Calculated properties

Mo(110) (clean), band of the bend of CH bonded to two C and Mo (mixed with the bend of CH bonded to two C and two Mo; C-C stretch of CH bonded to two C and Mo; the 4th highest in wavenumber of 6 such; one mode per cell) at the reacting site after the step aniline → NHPh* + H* (aniline dissociates at a bond to H), slab model with a cell area of 1.1 nm²; rev-vdW-DF2 (remark: such values missed their lab check in r2SCAN+rVV10; the product may have lower forms); harm. freq. 903 1/cm
AlN(10-10) fully covered with Al–NH2 and N–H groups (one adsorbate per top-layer Al or N), band of the bend of NH bonded to Al and Hf (mixed with the bend of NH bonded to three Al; the higher in wavenumber of 2 such; one mode per cell) at the reacting site before the step N-H* + N-Hf(NH2)3* → (N)2Hf(NH2)2* + NH3 (earlier: HfCl4 binds at N-H and loses Cl as HCl, then NH3 replaces the grafted group's Cl with NH2, releasing HCl (three times)), slab model with a cell area of 0.9 nm²; DFT-PBEsol (remark: another conformer than in r2SCAN+rVV10); harm. freq. 914 1/cm
(101) surface of α-cristobalite SiO2 with 4.9 Q³ silanols/nm², loss peak (mostly the symmetric C-H stretch of CH3 bonded to Si) in the infrared difference spectrum (after less before, reacting groups only, field normal to the surface, 20 cm-1 line width) of the step O-SiMe3* + ZnEt2 → O-ZnEt* + SiMe3Et (earlier: SiMe3(NMe2) binds at O-H and loses NMe2 as HNMe2), slab model with a cell area of 1.6 nm²; r2SCAN+rVV10 (remark: such values missed their lab check in r2SCAN+rVV10; the product may have lower forms); harm. freq. 3010 1/cm
Ru(0001) (clean), band of the symmetric Ru-C stretch of CH bonded to two C and Ru (mixed with the skeletal bend at CH bonded to two C and Ru; one mode per cell) at the reacting site before the step C5H5* → C5H4* + H* (earlier: Cp is adsorbed alone), slab model with a cell area of 1.0 nm²; DFT-PBEsol (remark: such values missed their lab check in r2SCAN+rVV10); harm. freq. 328 1/cm
β-Si3N4(0001) with 6.0 NH2 and 6.0 NH per nm², band of the Hf-N stretch of NH2 bonded to Hf (mixed with the rock of NH2 bonded to Hf and Si; one mode per cell) at the reacting site after the step N-HfCl3* + NH3 → N-HfCl2(NH2)* + HCl (earlier: HfCl4 binds at N-H and loses Cl as HCl), 1.5 nm² cell; DFT-PBEsol (remark: such values missed their lab check in r2SCAN+rVV10; the product may have lower forms; less sure, as it couples to atoms that were held); harm. freq. 492 1/cm
Al(111) (clean), band of the Al-Si stretch of Si bonded to Al and three C (mixed with the motion of the slab's own bonds; 2 modes per cell) at the reacting site before the step SiMe3* → SiMe2* + Me* (earlier: SiMe3(NMe2) dissociates at its bond to NMe2), slab model with a cell area of 1.1 nm²; r2SCAN+rVV10 (remark: such values missed their lab check in r2SCAN+rVV10); intensity-weighted mean harmonic frequency 376 1/cm; harmonic band position after H → D exchange 348 1/cm
(0001)-oriented α-Al2O3 with a bare surface, gain peak (mostly the symmetric C-H stretch of CH3 bonded to Si) in the infrared difference spectrum (after less before, reacting groups only, field normal to the surface, 20 cm-1 line width) of the step SiMe3Cl → SiMe3* + Cl*, slab model with a cell area of 1.4 nm²; r2SCAN+rVV10 (remark: such values missed their lab check in r2SCAN+rVV10; other bonds also changed, which the equation doesn't show; the product may have lower forms); harm. freq. 3022 1/cm
clean Ge(001)-2×1, gain peak (mostly the Si-H stretch of SiH2 bonded to C and Ge) in the infrared difference spectrum (after less before, reacting groups only, field normal to the surface, 20 cm-1 line width) of the step SiH3CH3(g) → SiH2CH3* + H* (at the two atoms of one dimer (bare Ge and bare Ge)), 2.6 nm² cell; r2SCAN+rVV10 (remark: the product may have lower forms); harm. freq. 2199 1/cm
cubic Y2O3 (space group Ia-3), nearest-neighbor N(O)–Ge(Y) pair, charge +1, C1 symmetry, local vibrational mode: the 3rd highest of 4; PBEsol at r2SCAN's lattice (remark: its lab check passed, but had no case like this; may lie within the host's longitudinal optical band); harm. freq. 610 1/cm
W(110) with a (2×1) half-layer of O in threefold hollows, band of the antisymmetric W-O stretch of O bonded to Si and three W (the higher in wavenumber of 2 such; one mode per cell) at the reacting site after the step SiMe3(NMe2) → SiMe3* + NMe2*, slab model with a cell area of 1.1 nm²; r2SCAN+rVV10 (remark: such values missed their lab check in r2SCAN+rVV10; the product may have lower forms); harm. freq. 441 1/cm; harmonic band position after H → D exchange 426 1/cm
clean, 2×1-reconstructed (001) face of silicon, band of the Si-B stretch of BH2 bonded to Si and Sn (one mode per cell) at the reacting site after the step BH3(g) → BH2* + H* (at the two atoms of one dimer (bare Si and bare Sn)), slab model with a cell area of 2.4 nm²; rev-vdW-DF2 (remark: the product may have lower forms); harm. freq. 494 1/cm
4H-SiC (space group P63mc), C on Si's site next to F on C's site, 4H polytype, charge +2, Cs symmetry, local vibrational mode: the 3rd highest of 3, mostly of atoms other than the defect's C and F, in a phonon gap; DFT-r2SCAN (remark: its lab check passed, but had no case like this); harm. freq. 686 1/cm
Co(0001) (clean), band of the antisymmetric Mo-Cl stretch of Cl bonded to Co and Mo (one mode per cell) at the reacting site after the step MoOCl4 → MoOCl3* + Cl*, slab model with a cell area of 0.8 nm²; rev-vdW-DF2 (remark: such values missed their lab check in r2SCAN+rVV10; the product may have lower forms); harm. freq. 332 1/cm
hexagonal La2O3, nearest-neighbor Al(La)–Al(La) pair, charge 0, Ci but nearly C2h symmetry, local vibrational mode: the 3rd highest of 7; HSE06 at r2SCAN's lattice (remark: its lab check passed, but had no case like this); harm. freq. 714 1/cm
Rh(111) (clean), gain peak (mostly the umbrella of CH3 bonded to C) in the infrared difference spectrum (after less before, reacting groups only, field normal to the surface, 20 cm-1 line width) of the step ZnEt2 → ZnEt* + Et*, slab model with a cell area of 1.0 nm²; r2SCAN+rVV10 (remark: such values missed their lab check in r2SCAN+rVV10; the product may have lower forms); harm. freq. 1389 1/cm
In1 P1, nearest-neighbor H(i)–Vac(P) pair, charge +2, C3v symmetry, local vibrational mode: the 2nd highest of 2, a bend or wag of H across its bond to In, 2-fold degenerate; RPBE at r2SCAN's lattice; harmonic frequency calculated in the 64-atom host supercell with one k-point 403 1/cm
monoclinic HfO2, nearest-neighbor Si(Hf)–Nb(Hf) pair, charge 0, C1 symmetry, local vibrational mode: the highest of 2, mainly a stretch of O-Si; PBEsol at r2SCAN's lattice (remark: its lab check passed, but had no case like this); harm. freq. 911 1/cm
amorphous InGaZnO4 with 6.9 OH/nm², band of the rock of CH3 bonded to Sn (the higher in wavenumber of 2 such; 3 modes per cell) at the reacting site before the step O-SnMe3* + H2O → O-SnMe2(OH)* + CH4 (earlier: SnMe4 binds at O-H and loses Me as CH4), slab model with a cell area of 1.2 nm²; DFT-PBEsol (remark: such values missed their lab check in r2SCAN+rVV10; one small patch, and a learned potential made the glass); intensity-weighted mean harmonic frequency 773 1/cm
rutile SnO2 (space group P42/mnm), nearest-neighbor H(i)–Zn(Sn) pair, charge -1, C1 symmetry, local vibrational mode: the 2nd highest of 2, a bend or wag of H across its bond to O; RPBE at r2SCAN's lattice; harm. freq. 1103 1/cm
In0.5Ga0.5P(001)-(2×2) surface covered by H, band of the bend of PH bonded to Ga, In and P (the higher in wavenumber of 2 such; one mode per cell) at the reacting site before the step Zn(CH3)2(g) + H* → ZnCH3* + CH4(g) (at a surface P atom; with one H on each dimer), slab model with a cell area of 1.3 nm²; r2SCAN+rVV10; harm. freq. 753 1/cm; harmonic band position after H → D exchange 544 1/cm
wurtzite GaN (space group P63mc), Na on Ga's site, charge -2, C3v symmetry, local vibrational mode: the 3rd highest of 7, mostly of atoms other than the defect's Na, 2-fold degenerate; PBEsol at r2SCAN's lattice (remark: may lie within the host's longitudinal optical band); harm. freq. 745 1/cm
H-terminated Si0.5Ge0.5(100)-(2×1) (one H per dimer atom), band of the twist of CH2 bonded to C and N (3 modes per cell) at the reacting site after the step Si-H* + Hf(NEtMe)4 → Si-Hf(NEtMe)3* + HNEtMe, slab model with a cell area of 1.2 nm²; r2SCAN+rVV10 (remark: one random arrangement of the alloy; the product may have lower forms); intensity-weighted mean harmonic frequency 1333 1/cm
zinc-blende ZnS(110), with one H2S for each top Zn, a third of them split into SH and H, band of the S-H stretch of weakly hydrogen-bonded SH2 bonded to Zn (the 3rd highest in wavenumber of 4 such; one mode per cell), 1.2 nm² cell; r2SCAN+rVV10; harm. freq. 2343 1/cm; harmonic band position after H → D exchange 1685 1/cm
monoclinic ZrO2 (space group P21/c), nearest-neighbor N(O)–Hf(Zr) pair, charge +2, at a 3-fold site of O, C1 symmetry, local vibrational mode: the only one, mainly a stretch of O-N; HSE06 at r2SCAN's lattice (remark: its lab check passed, but had no case like this); harm. freq. 1063 1/cm